{"compound": "zinc-blende GaSb", "space_group": "F-43m", "system": "Er on Ga's site, neutral, Er relaxed off the site, like an interstitial beside a vacancy", "method": "r2SCAN", "Er displacement from the ideal lattice site [angstrom]": 2.27}
{"compound": "α-GaN", "system": "Ge_{Ga}–In_{Ga}, charge +1, atom: Ge with 4 N at 1.86 to 1.89 Å, part of the defect", "method": "r2SCAN", "ground-state Bader charge of Ge [e]": 2.03}
{"compound": "one additional Ag atom in an amorphous SiOₓ network with x = 1.5", "system": "defect charge +1, ensemble average over cells", "method": "RPA on r²SCAN's orbitals", "remark": "not checked against measurements; the glass is a bond-switching model; from 1 of 2 cells", "shift relative to r2SCAN in the migration barrier over 10 Å from the lowest site [eV]": -0.06}
{"compound": "Si diffusion along the (21-31) twin boundary in hcp Ru", "method": "PBEsol", "remark": "the same calculation in r2SCAN missed its lab check", "ΔE_sub of Si relative to the most stable Si state there [eV]": 0.00, "energy of the Si_Ru–V_Ru pair relative to the most stable Si state there [eV]": 1.52, "relative stability of the Si interstitial/interstitialcy (energy above the lowest-energy Si state there) [eV]": 0.40}
{"compound": "isolated slab with 6 metal-atom layers built from bulk P21/c Hf0.5Zr0.5O2 in the (-111) orientation", "system": "Hf and Zr in alternate planes, with 2 H2O taken up on each face, doped with 2 N for O and 1 O vacancy per 44 Å² cell, dopants in the second cation layer at the face with the higher vacuum level before doping", "method": "r²SCAN+rVV10", "remark": "not checked against measurements", "mean N–cation coordination number": 4, "average N bond length [angstrom]": 2.130, "average net Bader charge per N atom [e]": -1.69, "shortest distance from O vacancy to N [Å]": 2.26, "shortest N–N distance [angstrom]": 3.70, "mean change of the bond vectors well away from the dopants [angstrom]": 0.01}
{"compound": "clean InP(110) surface", "system": "reaction Sb(CH3)3(g) → Sb(CH3)2* + CH3* (dissociative adsorption; Sb(CH3)2 goes to the P atom and CH3 to the In atom) at two top atoms that face each other across a trough (bare In and bare P), cell area 1.47 nm²", "method": "r²SCAN+rVV10", "remark": "charges from the smooth valence density", "net Bader charge on the gas-derived atoms at the transition state [e]": 0.02, "adsorbed-product Bader charge summed over the atoms from the gas [e]": -0.06}
{"compound": "clean bixbyite In2O3(111) surface", "system": "C atom (bonded to 3 H and N; one of 8 alike) of intact adsorbed Hf(NMe2)4, coverage 0.56 × 10¹⁴ cm⁻²", "method": "r²SCAN ΔSCF on r²SCAN+rVV10 geometries", "remark": "its lab check passed, but had no case like this", "C 1s binding energy (referenced to the vacuum level of the adsorbate-free surface, calibrated to one measured line) [eV]": 290.85}
{"compound": "monoclinic HfO2", "system": "Ba_{Hf}–Cu_{i}, +1 charge state, S = 1, near-C1 symmetry", "method": "DD-PBE0 on HSE06 geometries", "sum of Ba atomic spin populations [electrons]": 0.02, "sum of Cu atomic spin populations [electrons]": 0.62, "sum of Hf atomic spin populations [electrons]": -0.03, "sum of O atomic spin populations [electrons]": 1.39}